1. V8Mo(101) slab (I4/mmm, tetragonal), thickness t = 11.3 Å: N12 mean density of states in a window of roughly ±0.2 eV centred on EF 1.428 states/eV per atom